DFT results

r²SCAN+rVV10 with HSE06 band edges predicts that silver in an interstitial position in hexagonal cadmium(II) selenide (μi = μi(pure element) for every species) (remark: a lower state may be missing; not checked against measurements) has a formation energy (EF = Eg/2) of 0.55 eV and an energetically most favorable charge state, Fermi level halfway between VBM and CBM of 1 e.
LDA on r²SCAN+rVV10 geometries gives a shorted capacitor of polar (Pca21) Hf0.5Zr0.5O2 (111) between Ru(0001) electrodes (6 cation planes thick, ordered alloy, hcp Ru strained to fit the film, abrupt single-domain model, polarization counted from cubic fluorite, with Nb in place of the metal of the electrode's first plane at its top interface, polarized toward the top interface) (remark: the same calculation in HSE06 missed its lab check; the film became distorted at an interface) an n-type SBH (polarization away from the interface) of 1.45 eV, an electron Schottky barrier height with polarization pointing toward the interface of 0.97 eV, a p-type SBH (polarization away from the interface) of 2.52 eV and an EF − EV at the interface that the polarisation points towards of 3.00 eV.
r²SCAN ΔSCF on r²SCAN+rVV10 geometries predicts that a Sn atom (bonded to 2 Cl, and to O of the surface) of intact adsorbed SnCl2 on hydroxylated α-Al2O3(0001) (15.3 bridging OH/nm²) (areal coverage of 0.73 per square nanometer) (remark: not checked against measurements) has an EB(Sn 3d5/2) − EB(Sn 3d5/2 of Sn bonded to 2 Cl in gas-phase SnCl2) of -3.34 eV, an initial-state contribution to the Sn 3d5/2 core-level shift relative to Sn bonded to 2 Cl in gas-phase SnCl2 of -2.19 eV and a final-state contribution to the Sn 3d5/2 core-level shift relative to Sn bonded to 2 Cl in gas-phase SnCl2 of -1.15 eV.
r²SCAN+rVV10 gives a surface Ga atom (bonded to 3 N, and to N of the adsorbate; level with the adsorbate-free surface's top heavy atom; one of 2 alike) beside the adsorbed product of the step N2H4 → NHNH2* + H* (N2H4 dissociates at a bond to H) on bare, unpassivated (10-10) GaN (areal coverage of 1.01 per square nanometer) (remark: the product may have lower forms) a length of the shortest gallium–nitrogen bond of 1.86 angstrom, a longest Ga–N bond length of 1.96 angstrom and a bond length between surface Ga and adsorbate N of 2.09 angstrom.